First-principles data

fluorinated monoclinic ZrO2(-111), with 18.0 F per nm², etch step *ZrF5 + HF(g) → *ZrF5-F + H (on 1 O) (HF splitting its H-F bond), 1.33 nm² cell by rev-vdW-DF2//r2SCAN+rVV10 (remark: not checked against measurements; other bonds change too; the surface is metastable, as it has a lower form) -> energy of the same dissociation (from the separated reactants to its lowest product found, which may be bonded otherwise than in the equation) 0.28 eV
amorphous InGaZnO4, O atom (bonded to 1 Ga and 2 Zn; to 1 In, 1 Ga and 2 Zn without the defect; 2.96 Å from the defect) at an O vacancy holding one H (charge +1; as H on metal; the missing O was bonded to 1 Ga and 2 Zn; nearest metals Ga at 1.7 Å, Zn at 2.2 Å, Zn at 2.3 Å, Ga at 3.2 Å and Ga at 3.4 Å) by DFT-r2SCAN (remark: not checked against measurements; a learned potential made the glass; without the cell's charged background, about 0.2 eV higher per unit of positive charge; with the core hole its sign may differ) -> initial-state O 1s core-level shift (CLS) from the mean O binding energy in the defect-free film 0.02 eV, ΔEB(O 1s, initial state) with respect to the same site in the defect-free cell -0.04 eV
gas-phase ZrI homolysis to Zr and I by PBE0-D3(BJ)//ωB97X-D3(BJ) (remark: not checked against measurements; includes a large, rough spin-orbit shift; a ground state's spin is unsure; an atom's spin-orbit lowering may be too small) -> BDE at 0 K 3.63 eV
Si(001) surface with a 2×1 surface unit cell and Cl termination, reaction AsH3(g) + Cl* → AsH2* + HCl(g) (exchange with a surface group; the two bonds swap partners) at a surface Ge atom next to Ge, 2.36 nm² cell by rev-vdW-DF2//r2SCAN+rVV10 (remark: not checked against measurements; includes a rearrangement after desorption) -> overall kinetic barrier for reaction and desorption (largest cumulative climb between any state and a later one) 0.79 eV
amorphous WO3 with 4.1 OH per nm² (a model of tungsten's native oxide), reaction O-H* + MoF6 → O-MoF5* + HF, 1.46 nm² cell, gas at 10 Pa by transition-state theory on rev-vdW-DF2//r2SCAN+rVV10 (remark: this method missed its lab check on sticking probabilities; an upper limit; one patch of a glass that a learned potential made; with estimated vibrations) -> log10 of the net rate per site in s⁻¹ at 150 °C, ignoring competing reactions -7.2, log10 of the net rate per site in s⁻¹ at 250 °C, ignoring competing reactions -5.9, log10 of the net rate per site in s⁻¹ at 350 °C, ignoring competing reactions -5.0, log10 of the net rate per site in s⁻¹ at 450 °C, ignoring competing reactions -4.4
OH-terminated amorphous HfO2 (6.7 OH nm⁻²), reaction [C5H9O2]* + Hf(NMe2)4 → NMe2* + [C5H9O2]Hf(NMe2)3* (Hf(NMe2)4 = tetrakis(dimethylamido)hafnium) at a full inhibitor layer of pivalic acid (bound by tBuCOOH + OH* → C5H9O2* + H2O; 3.3 per nm²), 1.19 nm² cell, gas at 10 Pa by transition-state theory on HSE06-D3(BJ)//r2SCAN+rVV10 (remark: not checked against measurements; a chelated product may be lower; a higher saddle may lie on the way; a product has no bond to the surface, and might desorb; an unconfirmed saddle; one patch of a glass that a learned potential made; with estimated vibrations) -> log kb (base 10, backward reaction, s⁻¹) at 250 °C 2.1
platinum monosilicide [Pnma], disorder due to antisite defects, long-range order parameter 0.50, where 1 is ordered and 0 random by DFT-PBEsol (remark: the perfect host distorts too; the lattice partly rebuilt itself on relaxing; a cell changed shape, which a film might not allow; not fully relaxed) -> N(EF) 0.31 states/(eV atom), excess energy per atom over the defect-free crystal 0.244 eV atom⁻¹
anatase TiO2(101) fluorinated to 10.3 F per nm², reaction Ti(hfac)2* + F* + Hhfac(g) → Ti(hfac)3* + HF(g) at a top Ti atom (originally bonded to 4 O and 2 F), 1.16 nm² cell by RPBE//r2SCAN+rVV10 (remark: not checked against measurements; a state may be metastable; crowded by its periodic images; the last uptake includes an O atom's return to its site) -> ligand uptake energy (negative = exothermic) 1.63 eV
B19 MoRh, r2SCAN structure, axes b < a < c by DFT-PBEsol (remark: the lattice has imaginary phonons at 295 K in one or more functionals) -> ballistic conductance per unit area across the (111) plane 1.25 ×10¹⁵ S/m²
non-crystalline Si3N4 with 4.3 surface NH2 and 4.3 surface NH per square nanometer, reaction N-H* + MoO2Cl2 → N-MoO2Cl* + HCl at a full inhibitor layer of dichlorodimethylsilane (bound by SiMe2Cl2 + H* → SiC2H6Cl* + HCl; 2.6 per nm²), 1.16 nm² cell, gas at 10 Pa by transition-state theory on HSE06-D3(BJ)//r2SCAN+rVV10 (remark: not checked against measurements; its edge-sharing tetrahedra may be unusually reactive; one patch of a glass that a learned potential made; the slab has a lower form; with estimated vibrations) -> log10 of the net rate per site in s⁻¹ at 250 °C, ignoring competing reactions -4.6, log10 of the net rate per site in s⁻¹ at 400 °C, ignoring competing reactions -4.0, log10 of the net rate per site in s⁻¹ at 550 °C, ignoring competing reactions -3.5
InGaZnO4 (R3m) with Ti on 25% of the In sites (3.1×10²¹ cm⁻³), crystal with Ga and Zn in separate layers, periodic array of neutral dopants, at the undoped r2SCAN lattice, no spin-orbit coupling by HSE06 on r2SCAN geometries (remark: not checked against measurements) -> mean energy of the minority-spin Ti d level in the conduction band (above the valence band edge) 6.21 eV, bottom of the minority-spin Ti d level in the conduction band (above the valence band edge) 5.96 eV, top of the minority-spin Ti d level in the conduction band (above the valence band edge) 6.41 eV, degree of filling of the minority-spin titanium d impurity level lying in the conduction band 0.0 %, share on Ti of the minority-spin Ti d level in the conduction band 67 %
gaseous AlMeEt, name: ethyl(methyl)aluminium by binary-encounter-Bethe (BEB) theory on Hartree-Fock orbitals with an ωB97M-V threshold (remark: not checked against measurements) -> peak value of the total electron ionisation cross-section Q_ion 12.4 Å², electron ionization (EI) cross-section peak energy 64 eV